DFT results

DFT-r2SCAN gives an O vacancy near the interface of amorphous SiO2 on amorphous InGaZnO4 (3.1 Å into the amorphous InGaZnO4 from interface 2, total charge +2, reaction: H in the O vacancy + H on a nearby anion → the vacancy + H2) (remark: one path at one site in one model; the H2 is bound to the site; the end is hardly a minimum; the reactants have a lower arrangement; only H's modes are counted, with one too many at the saddle; not checked against measurements) a zero-point correction to the forward barrier (with hydrogen) of -0.079 eV, a zero-point correction to the forward barrier (with deuterium) of -0.056 eV, a zero-point correction to the reverse barrier (with hydrogen) of -0.003 eV, a zero-point correction to the reverse barrier (with deuterium) of -0.002 eV, a zero-point correction to the reaction energy (with hydrogen) of -0.076 eV and a zero-point correction to the reaction energy (with deuterium) of -0.054 eV.
r²SCAN + Boltzmann transport with a constant mean free path gives titanium monophosphide in P6_3/mmc (r2SCAN-relaxed structure) (remark: not checked against measurements) a transverse orbital magnetoresistance Δρ/ρ (averaged over three axes, with field times mean free path at 100 T nm) of 2.2 %, a transverse orbital magnetoresistance Δρ/ρ (averaged over three axes, with field times mean free path at 1000 T nm) of 53 %, a longitudinal orbital magnetoresistance Δρ/ρ (averaged over three axes, with field times mean free path at 100 T nm) of 1.2 % and a longitudinal orbital magnetoresistance Δρ/ρ (averaged over three axes, with field times mean free path at 1000 T nm) of 19 %.
scalar-relativistic r²SCAN gives the B–Ni pair (neutral atoms, isolated) (lowest-lying electronic state obtained) a highest occupied orbital energy (0.1 Å apart) of -5.67 eV, a highest occupied orbital energy (0.125 Å apart) of -5.59 eV, a highest occupied orbital energy (0.15 Å apart) of -5.49 eV, a highest occupied orbital energy (0.2 Å apart) of -5.22 eV, a highest occupied orbital energy (0.25 Å apart) of -5.03 eV and a highest occupied orbital energy (0.3 Å apart) of -4.95 eV.
DFT-r2SCAN predicts that an O atom (bonded to 1 In and 2 Ga; 3.46 Å from the defect) at interstitial H (charge +1; as a hydroxyl; nearest metals Ga at 2.3 Å, Ga at 2.5 Å, In at 3.2 Å, Ga at 3.4 Å and In at 3.5 Å) in amorphous phase of InGaZnO4 (270 K/ps quench) (remark: not checked against measurements; a learned potential made the glass; includes a lasting rearrangement of the glass; without the cell's charged background, about 0.2 eV higher per unit of positive charge; with the core hole its sign may differ) has an initial-state O 1s binding-energy shift (relative to its element's mean in the defect-free film) of 0.27 eV and an initial-state O 1s binding-energy shift (relative to the same atom without the defect) of 0.38 eV.
r²SCAN-D4//ωB97X-D3(BJ) gives the gas-phase dissociative ionization e⁻ + Co(CO)(NO)(CNMe) → Co(CO)(CNMe) + NO⁺ + 2 e⁻ (CNMe: methyl isocyanide) (remark: not checked against measurements; the double hybrid and the other functionals disagree) a thermochemical threshold energy at 0 K of 11.94 eV.
RPBE//rev-vdW-DF2 predicts that CHOH* → CH* + OH* on Si/Ti-terminated Ti5Si3(0001) (remark: not checked against measurements; its magnetic state may differ from rev-vdW-DF2's; the program warned about an electronic state) has a reaction energy (each species adsorbed separately) of -2.20 eV.
rev-vdW-DF2 gives atomic Cl adsorbed on Ni/Si-terminated NiSi(010) (axes b < a < c) (remark: this method missed its lab check on binding energies) a harmonic free energy of adsorption at 10 Pa (200 °C) of -2.64 eV, a harmonic free energy of adsorption at 10 Pa (300 °C) of -2.43 eV and a harmonic free energy of adsorption at 10 Pa (400 °C) of -2.23 eV.
r²SCAN+rVV10 on rescaled rev-vdW-DF2 geometries predicts that one Mo atom filling a monovacancy 1.2 Å beneath the Rh(110) surface (remark: the same calculation in rev-vdW-DF2 missed its lab check on pure metals) has a substitution energy (Mo taken from solid Mo, Rh returned to solid Rh) of -1.23 eV and a segregation energy (from the like site 5.2 Å deep, negative if this site is favored) of -0.20 eV.
r²SCAN on r²SCAN+rVV10 geometries gives a freestanding (111) film of cubic-phase CeO2 (fluorite, space group Fm-3m) with a thickness of 5 cation layers (5 H2O adsorbed on each surface per 51 Å² cell) (remark: not checked against measurements) an energy relative to the bulk cubic (fluorite, Fm-3m) phase and free H2O at 0 K of -98.4 meV per cation.
rev-vdW-DF2 predicts that the reaction AlH(CH3)F* → Al(CH3)F* + H* on Al-terminated RuAl(100) has a Al-H distance in the transition state (breaking bond) of 3.67 Å, a magnitude of the transition state's imaginary frequency (rigid slab) of 232 cm-1, a net Bader charge on the adsorbate in the transition state of -0.48 e and a zero-point correction to the forward barrier of -0.09 eV.
transition-state theory on rev-vdW-DF2//r²SCAN+rVV10 gives HfCl4 adsorbed on a full inhibitor layer of CF3COOH (bound by CF3COOH + NH2* → C2O2F3* + NH3; 3.4 per nm²) on NH2/NH-terminated amorphous Si3N4 (4.3 NH2/nm², 4.3 NH/nm²) (1.16 nm² supercell) (remark: not checked against measurements; one patch of a glass that a learned potential made; the slab has a lower form; with estimated vibrations) a Arrhenius activation energy of molecular desorption (250 °C) of 0.68 eV, a log10 of the rate constant of molecular desorption in s⁻¹ (150 °C) of 10.8 and a log10 of the rate constant of molecular desorption in s⁻¹ (250 °C) of 12.3.
r²SCAN+rVV10//rev-vdW-DF2 gives the reaction AlCpCl* → Al(Cp)* + Cl* on Al-terminated γ-TiAl(110) (remark: this method puts whole depositions too far uphill; the slab's lower magnetic state isn't used) a reaction energy (each species adsorbed separately) of 0.21 eV.
rev-vdW-DF2 predicts that the surface reaction CH3CH2OH_ads → CH3CH2O_ads + H_ads on single-crystal Ir(111) (remark: this method missed its lab check) has an activation barrier from the adsorbed reactant of 0.71 eV and an energy of the transition state relative to the gas-phase reactant of -0.08 eV.
ωB97X-D3(BJ) predicts that gaseous ZnBr (name: zinc monobromide) has a Hirshfeld charge on the Zn atom of 0.31 e, a Hirshfeld charge on the Br atom of -0.31 e, a Hirshfeld spin population on the Zn atom of 0.83 and a Hirshfeld spin population on the Br atom of 0.17.
r²SCAN+rVV10 with HSE06 band edges predicts that a Si-for-Mo substitution (Si_Mo) in 2H-molybdenum disulphide in P6_3/mmc (remark: such peaks were too low in GaN) has an emission peak if radiative (hole capture at charge -2) of 0.79 eV.
rev-vdW-DF2 gives CH-covered Si-terminated Mo5Si3(110) (surface cell area 1.01 nm²) a work function (1.0 per nm²) of 4.83 eV, a mean Bader charge per adsorbate (1.0 per nm²) of -1.18 e, a work function (4.0 per nm²) of 4.45 eV, a mean Bader charge per adsorbate (4.0 per nm²) of -1.41 e, a work function (6.0 per nm²) of 4.28 eV and a mean Bader charge per adsorbate (6.0 per nm²) of -1.41 e.
harmonic transition-state theory on RPBE//rev-vdW-DF2 gives N2H4* dissociation to NH2NH* + H* at the (321) surface of molybdenum a log10 of the forward rate constant in s⁻¹ (200 °C) of 6.0, a log10 of the forward rate constant in s⁻¹ (300 °C) of 7.2, a log10 of the forward rate constant in s⁻¹ (400 °C) of 8.1, a log10 of the backward rate constant in s⁻¹ (300 °C, per site at unit coverages) of -2.5 and a log10 of the reaction probability per collision from the gas (300 °C) of -0.4.
detailed balance with unit sticking on optB88-vdW//rev-vdW-DF2 gives NH3 on Al/Sc-terminated Al3Sc(111) (remark: the same calculation in rev-vdW-DF2 missed its lab check on binding energies) a log10 of the desorption rate constant in s⁻¹ (200 °C) of 4.9, a log10 of the desorption rate constant in s⁻¹ (300 °C) of 6.6 and a log10 of the desorption rate constant in s⁻¹ (400 °C) of 7.8.
ωB97M-V//ωB97X-D3(BJ) predicts that the gas-phase dissociation RhOBr⁺ → RhO + Br⁺ (remark: not checked against measurements; a ground state's spin is unsure) has a dissociation energy at 0 K of 4.54 eV.
DFT-HSE06 predicts that the H–In complex (H_i–In_Ge) in germanium (at the measured lattice, charge 0, Cs symmetry, local vibrational mode: the highest of 3, mainly a stretch of Ge-H) (remark: the cell may be too small; rough, as the stretch pulls hard on its neighbours) has a harmonic wavenumber (64-site cell, one k-point) of 2063 cm-1.
r²SCAN + harmonic transition-state theory predicts that diffusion of interstitial H in trinickel silicide in Pm-3m (tunneling neglected) (remark: not checked against measurements) has a ratio of deuterium's diffusivity to hydrogen's (100 °C) of 0.87, a ratio of deuterium's diffusivity to hydrogen's (400 °C) of 0.79 and a ratio of deuterium's diffusivity to hydrogen's (800 °C) of 0.74.
HSE06 ΔSCF on r²SCAN geometries gives the vacancy–N complex (V_O–N_O) in argutite (germania) (charge -1, atom: O with 3 Ge at 1.83 to 1.91 Å, 2.5 Å from the defect) (remark: such values missed their lab check) a core-level O 1s binding-energy shift (relative to the perfect crystal) of -0.93 eV.
DFT-r2SCAN gives interstitial H near the interface of amorphous HfO2 on amorphous In2O3 (1.7 Å into the amorphous In2O3 from interface 2, bonded to 1 O at charge +1, bonded to 2 In at charge -1) (remark: one site in one model; one charge is only metastable; the same calculation in HSE06 missed its lab check) a transition level above valence band of amorphous In2O3 (+1/-1) of 2.97 eV.
B2GP-PLYP-D3(BJ)//ωB97X-D3(BJ) predicts that the appearance of F⁺ from gaseous ZrFCl under electron impact (co-products: ZrCl + 2 e⁻) (remark: not checked against measurements; a ground state's spin is unsure) has a thermochemical threshold energy at 0 K of 24.26 eV.
PBE0-D3(BJ) gives the gas-phase reaction PH2(SiH3) → PH2 + SiH3 a bond dissociation enthalpy at 298 K of 292.3 kJ/mol and a reaction entropy at 298 K and 1 bar of 150 J/(mol K).
PBE0-D3(BJ)//ωB97X-D3(BJ) predicts that AlH(NH3) → Al(NH3) + H (gas phase) (remark: not checked against measurements; a structure keeps a stray imaginary mode) has a bond dissociation energy at 0 K of 2.89 eV.
ωB97M-V//ωB97X-D3(BJ) predicts that gaseous ScBr (name: scandium monobromide) (remark: not checked against measurements; a ground state's spin is unsure) has a vertical ionization energy of 6.42 eV, an adiabatic ionization energy of 6.37 eV, a vertical electron affinity of 1.19 eV and an adiabatic electron affinity of 1.25 eV.
r²SCAN+rVV10//rev-vdW-DF2 gives the reaction 2 Ni(acac)2(g) + SiCl4(g) + 16 H2(g) → Ni2Si(s) + 10 C2H4(g) + 4 HCl(g) + 8 H2O(g) (acac: acetylacetonate) (remark: this method missed its lab check, putting depositions too far uphill) an electronic reaction energy of 2.87 eV, a reaction free energy with each gas at 1 bar (200 °C) of 0.24 eV, a reaction free energy with each gas at 1 bar (300 °C) of -0.66 eV and a reaction free energy with each gas at 1 bar (400 °C) of -1.49 eV.
RPBE + transition-state theory with r²SCAN vibrations predicts that ditantalum silicide in I4/mcm (0.2 at.% Si-rich) (remark: the same calculation in r2SCAN missed its lab check on diffusion in compounds; a lower path may exist) has a Arrhenius activation energy at 300 °C of the net-transport (not tracer) diffusivity of whole formula units (in the basal plane) of 4.48 eV, a log10 of the net-transport (not tracer) diffusivity of whole formula units in cm²/s at 100 °C (in the basal plane) of -65.4, a log10 of the net-transport (not tracer) diffusivity of whole formula units in cm²/s at 300 °C (in the basal plane) of -44.3 and a log10 of the net-transport (not tracer) diffusivity of whole formula units in cm²/s at 400 °C (in the basal plane) of -38.5.
CCSD(T)//ωB97X-D3(BJ) gives electron-impact ion-pair formation from gas-phase AuCl(C2H4) giving Au(C2H4)⁺ and Cl⁻ (remark: not checked against measurements) a thermochemical threshold energy at 0 K of 7.74 eV.
ωB97M-V//ωB97X-D3(BJ) gives gaseous Nb(NH2)4 (name: tetraamidoniobium) (remark: not checked against measurements) a vertical ionization energy of 6.36 eV and an adiabatic ionization energy of 5.71 eV.
LC-ωPBE-D3(BJ)/SMD//B3LYP-D4 gives the breaking of the Si-Ge bond in a cluster model of SiGe, SiF3-GeH3, on reaction with HF2⁻ in the aqueous phase (3 additional explicit water molecules, 1 M etchant, associative mechanism) (remark: this method missed its lab check; ωB97M-V's barriers for Ge and SiGe are far above those from measured etch rates) a Gibbs energy barrier at 25 °C (largest rise from the reactants or any minimum reached first) of 59.9 kJ/mol and a log10 of the Eyring rate per bond in s⁻¹ (25 °C, 1 mol/L of etchant) of 2.3.